Calculated properties

Within PBEsol, the band of the Si-O stretch of OH bonded to Ga and Si (mixed with the Si-O stretch of OH bonded to Hf and Si; one mode per cell) at the reacting site after the step Ga-O-H* + HfCl4 → Ga-O-HfCl3* + HCl (earlier: GaMe3 binds at O-H and loses Me as CH4, then H2O replaces the grafted group's Me with OH, releasing CH4 (twice)) on α-cristobalite SiO₂(101) surface with 4.9 single silanol groups per nm² (computational cell 1.6 nm² in area) (remark: not checked against measurements; another conformer than in r2SCAN+rVV10; the product may have lower forms) is found to have a per-cell infrared absorption intensity for light polarized normal to the surface of 12 km/mol.
An O atom (bonded to 1 Ga and 2 Zn; 3.90 Å from the defect) at interstitial H (charge +1; as a hydroxyl; nearest metals Ga at 2.4 Å, Ga at 2.5 Å, Ga at 2.5 Å, Zn at 3.0 Å and Ga at 3.1 Å) in amorphous Ga-Zn mixed oxide with a molar Ga-to-Zn ratio of 5:1 was studied in r2SCAN (remark: such values missed their lab check; a learned potential made the glass), where its ¹⁷O quadrupolar coupling constant C_Q equals 4.91 MHz and its η (EFG) equals 0.74.
Within rev-vdW-DF2, the reaction Ti(N(CH3)2)4* → Ti(CH3NCH2)(N(CH3)2)3* + H* on Si-terminated C54-TiSi2(111) precovered with 8.8 Cl per nm² (slab area 1.82 × 10⁻¹⁴ cm² per cell) (remark: this method missed its lab check on clean surfaces' barriers; the surface itself rearranges; an adsorbed state may be short-lived; only a state on top of the layer, and a chemisorbed one may have been missed; the layer has a lower arrangement that the search missed; the layer rearranges into a higher form than its reference, and a lower one may exist; may include a further rebuilding of the surface) is found to have an activation energy (Ea) relative to the adsorbed reactant state of 1.60 eV.
Within rev-vdW-DF2, one silver atom incorporated substitutionally on the tantalum sublattice 0.6 Å beneath the epsilon-TaN(101̄1) surface terminated by nitrogen (structural relaxation displaces silver from the site) (remark: metastable, as the impurity lies lower away from the site) is found to have a height of Ag relative to the top atomic plane of the clean surface of 0.22 Å, an Ag displacement from the ideal lattice site of 1.01 Å, a minimum Ag–N interatomic distance of 2.14 Å, a minimum Ag–Ta interatomic distance of 2.89 Å, an AIM atomic charge q_Ag of 0.35 e and a maximum host-atom displacement Δr_max of 0.19 Å.
The etch step (*Si)2(*SiF)SiF + F(g) → (*Si)(*SiF)SiF2 + *Si• (F• breaking the Si-Si back bond) on silicon (100)-(2×1) with a single fluorine on each dimer atom (periodic surface cell, 1.18 nm² in area) was studied in r2SCAN+rVV10 (remark: not checked against measurements; the path was followed in a higher electronic state), where its product energy with respect to the separated reactants equals -3.74 eV.
the gas-phase reaction Mo(CO)5(PF3) → Mo(CO)5 + PF3 was studied in PBE0-D3(BJ) (remark: this method missed its lab check), where its reaction entropy ΔSr (298 K, 1 bar) equals 169 J/(mol K).
Within harmonic transition-state theory on rev-vdW-DF2, CH₃OH* → CH₃O* + H* on Rh(211) precovered with 2.8 CH₂CHCH₂/nm² (slab area 1.07 × 10⁻¹⁴ cm² per cell) (remark: this method missed its lab check on clean surfaces' barriers; any barrier to entering the layer is left out) is found to have a log10 of the reactive uptake coefficient at 300 °C, excluding site blocking by the layer of -3.4.
A Ga atom (bonded to 5 O; 3.56 Å from the defect) at an O vacancy holding one H (charge -1; as H on metal; the missing O was bonded to 4 Ga; nearest metals Ga at 1.4 Å, Ga at 1.8 Å, Ga at 2.3 Å, Ga at 2.5 Å and Ga at 3.3 Å) in amorphous In-Ga mixed oxide with a molar In-to-Ga ratio of 1:5 was studied in r2SCAN (remark: such values missed their lab check; a learned potential made the glass; it may ionize in a larger cell; metals trap two of the electrons, and in HSE06 such forms are almost never as stable as charge +1; the sign means little, as η is near 1), where its ⁷¹Ga C_Q equals -22.7 MHz and its η (EFG) equals 0.94.
Within r2SCAN, a Ga atom (neighbours O at 1.81, 1.81, 1.86 and 1.88 Å; nearest metal Zn at 2.79 Å; 2.4 Å from the defect) at interstitial H (charge +1; as a hydroxyl; nearest metals Ga at 2.4 Å, In at 2.6 Å, Zn at 2.7 Å, Ga at 2.9 Å and Zn at 3.4 Å) in low-density a-InGaZnO₄ (ρ = 5.24 g/cm³) (remark: not checked against measurements; a learned potential made the glass; without the cell's charged background, about 0.2 eV higher per unit of positive charge; with the core hole its sign may differ) is found to have an initial-state Ga 1s core-level binding energy shift relative to the Ga average in the defect-free film of 0.41 eV and an initial-state Ga 1s core-level binding energy shift relative to the same atom in the defect-free structure of 0.66 eV.
Within optB88-vdW//rev-vdW-DF2, the reaction Al(CH3)2Cl* → Al(CH3)2* + Cl* on Al-terminated γ-TiAl(110) precovered with 3.7 CH3CH(CH3)O per nm² (slab area 1.37 × 10⁻¹⁴ cm² per cell) (remark: the same calculation in rev-vdW-DF2 missed its lab check on clean surfaces' barriers; the layer rearranges into a higher form than its reference, and a lower one may exist; the search may have missed a lower arrangement of the layer; any barrier to entering the layer is left out; no saddle, as the path falls straight to the products) is found to have an apparent barrier along the proposed path, referenced to the gas-phase reactant of -0.40 eV.
Within LAK on r2SCAN geometries, 3C-SiC:Pb (F-43m, [Pb] = 3.0×10²¹ cm⁻³, 6.25% of Si sites) (periodic charge-neutral doping, pristine r2SCAN lattice constants, SOC not included) (remark: not checked against measurements) is found to have a doping-induced shift of the lowest VBM-derived level of -0.804 eV, a spectral weight w of the lowest-lying state split from the VB edge of 13 %, a dopant-induced energy shift of the second-lowest-lying state split from the valence-band edge of 0.085 eV and a spectral weight of the second-lowest VBM-derived level of 79 %.
Within r2SCAN, an O atom (of a hydroxyl; neighbours In at 2.15 Å (which has 5 O), In at 2.34 Å (6 O), In at 2.52 Å (5 O); H at 0.978 Å; 0.98 Å from the defect) at interstitial H (charge +1; as a hydroxyl; nearest metals In at 2.6 Å, In at 2.7 Å, In at 2.8 Å, In at 2.9 Å and Ga at 3.1 Å) in In-Ga-Zn oxide (amorphous, 4:2:3 metal atomic ratio) (remark: such values missed their lab check; a learned potential made the glass; the sign means little, as η is near 1) is found to have a ¹⁷O quadrupolar coupling constant C_Q of -5.84 MHz and a η (EFG) of 0.90.
the gas-phase dissociative electron attachment e⁻ + TeMe(NEt2) → Te(NEt2) + CH3⁻ was studied in B2GP-PLYP-D3(BJ)//ωB97X-D3(BJ) (remark: not checked against measurements), where its thermochemical threshold Eth(0 K) equals 2.00 eV.
Within DD-r2SCAN, an Y-on-Ti substitution (Y_Ti) in anatase O₂Ti (spin-polarized, total moment 1 μB at charge state 0 and 0 μB at charge state -1) (remark: the same atoms are lower as another defect; from an extrapolated curve; such values missed their lab check) is found to have a reorganization energy in charge state 0, from the optimized geometry of charge state -1 of 1.38 eV and a Huang–Rhys factor in charge state 0, starting from the geometry of charge state -1 of 34.
interstitial H in the near-interface region of the Al₂O₃/In-terminated InP(001) system (0.7 Å into the amorphous Al2O3 from interface 2, the lower cation-terminated (001) face of InP against Al2O3, bonded to 1 O at charge +1, bonded to 1 In at charge -1, Fermi level at the VBM of InP, against H2 molecules) was studied in HISS (remark: one site in one model; the H stays a proton, with its electrons on the stack's own atoms; not checked against measurements), where its defect formation energy in charge state 0 equals 0.97 eV.
A Hf atom (bonded to 3 N and 5 C, and to F of the surface) of intact adsorbed HfCp(NMe2)3 on HfO₂ (amorphous, 6.7 surface F per nm²) (0.84 nm⁻² coverage) was studied in HSE06 ΔSCF on r2SCAN+rVV10 geometries (remark: not checked against measurements; one small patch, and a learned potential made the glass; the surface is metastable, as it has a lower form; less sure for a transition metal in a compound), where its ΔBE(Hf 4f7/2) relative to Hf bonded to 3 N and 5 C in HfCp(NMe2)3(g) equals 1.68 eV.
Within r2SCAN, an excess Si atom in non-crystalline Pd₈₀Si₂₀ (inserted into the largest voids, then relaxed, average over sites) (remark: this method missed its lab check; a learned potential made the glass; some hops end in hardly any well; single hops understate the barrier to diffusion) is found to have a lowest hopping barrier (single jump) of 0.51 eV.
One impact of a neutral 25 eV Ar atom on non-crystalline Al₂O₃ with F, in reconstructed form (at normal incidence onto a 0 K slab, aimed 0.1 Å from the highest Al, flight line 0.84 Å from F (height 1.3 Å above the top) and 0.10 Å from Al (at the top)) was studied in r2SCAN molecular dynamics (remark: one trajectory, not a mean; a learned potential made the glass), where its final kinetic energy of the remaining atoms after 238 fs equals 7.72 eV, its final ΔE_pot (t = 238 fs) equals 10.81 eV and its energy dissipated by the damping representing the surrounding solid by the end of the 238 fs run equals 5.40 eV.
The etch reaction ScF3(s) + CH3COOH(g) → ScF2(CH3COO)(g) + HF(g) of bulk crystalline ScF₃ (Pm-3m) was studied in ωB97M-V//r2SCAN+rVV10 (remark: only r2SCAN+rVV10 has a lab check's verdict), where its net reaction energy per atom removed equals 3.32 eV.
AlN in the flat-layer P6_3/mmc-type hexagonal structure (planarity imposed), with Ca on 16.7% and Hf on 16.7% of cation sites (Al₃₂Ca₈Hf₈N₄₈ SQS supercell, one configuration, coherent with wurtzite (0001) at +3% biaxial strain) was studied in LDA (remark: not checked against measurements), where its relative energy with respect to the wurtzite film equals 107.5 meV per formula unit.
Within ωB97M-V/SMD//B3LYP-D4, the oxidation of the Si-C linkage of Si(OH)F₂-CH₂SiH₃ (a SiC or SiCO cluster model) by H₂O₂ in aqueous solution (stepwise oxidation mechanism, 3 additional explicit waters, etchant concentration 1 mol/L) (remark: this method missed its lab check) is found to have a reactant complex (RC) electronic energy relative to infinitely separated reactants of -33.8 kJ/mol, an electronic energy of TS1 (Si–O bond formation and H transfer) relative to the separated reactants of 1.4 kJ/mol, a ΔEel(separated reactants → intermediate adduct) of -9.3 kJ/mol and a relative electronic energy of the product complex (separated reactants set to zero) of -357.5 kJ/mol.
the gas-phase oxidative addition Ir(hfac)(CO)2 + Si2H6 → Ir(SiH3)2(hfac)(CO)2 (hfac: hexafluoroacetylacetonate) was studied in PW6B95-D3(BJ)//ωB97X-D3(BJ) (remark: the same calculation in ωB97M-V missed its lab check on activation energies), where its activation enthalpy at 298 K relative to the separated reactants on the singlet surface equals 71.7 kJ/mol.
Within LAK on r2SCAN geometries, an O atom (bonded to 2 In and 1 Ga; 2.89 Å from the defect) at an O vacancy holding one H (charge +1; as H on metal; the missing O was bonded to 2 In, 1 Ga and 1 Zn; nearest metals In at 2.0 Å, Zn at 2.1 Å, In at 2.4 Å, Ga at 3.0 Å and Ga at 3.3 Å) in In-Ga-Zn oxide (amorphous, 1:3:2 metal atomic ratio) (remark: such values missed their lab check; a learned potential made the glass) is found to have a ¹⁷O quadrupolar coupling constant C_Q of 3.61 MHz.
substitutional silicon (Si_Hf) near the interface in an amorphous HfO₂-on-InGaZnO₄ stack, both layers amorphous (2.6 Å into the a-HfO₂ from interface 1) was studied in HISS (remark: one site in one model; includes a wider rearrangement of the stack; involves a charge at which the stack's own anions bond to each other; the same calculation in HSE06 missed its lab check), where its defect level (+2/0) above EV of a-InGaZnO₄ equals 2.38 eV.